Crystal & Space group & Theory & Remark & Enthalpy of formation [eV/atom] & measured \\
\hline
diantimony triselenide & Pnma & PBE+D3(BJ) & - & -0.27 & formation enthalpy -127.7 kJ/mol (298 K) \\
Ca$_{3}$Ag$_{3}$SbPAs & P$\bar{6}$ & r²SCAN & doubtful: it includes the strain energy of another functional's geometry & -0.82 & - \\
Li$_{2}$MnFeO$_{4}$ & Pmm2 & r2SCAN+rVV10 & doubtful: it includes the strain energy of another functional's geometry & -1.95 & - \\
diarsenic triselenide & P2$_{1}$/c & SevenNet-l3i5+D3(BJ) (machine-learned potential) & - & -0.10 & formation enthalpy -102.5 kJ/mol (monoclinic, 298.15 K) \\
Nb$_{2}$VSn & Ama2 & PET-MAD-S 1.6 (machine-learned potential) & - & -0.15 & - \\
calcium molybdenum oxide & I4$_{1}$/a & GGA-PBE & doubtful: it includes the strain energy of another functional's geometry & -2.53 & formation enthalpy -1541.4 kJ/mol (single crystal, 298 K) \\
GaAl$_{5}$PSb$_{4}$As & Pm & vdW-DF-C09 & doubtful: it includes the strain energy of another functional's geometry & -0.22 & - \\
Sc$_{2}$GeSiO$_{7}$ & Cm & optB86b-vdW & doubtful: it includes the strain energy of another functional's geometry & -3.02 & - \\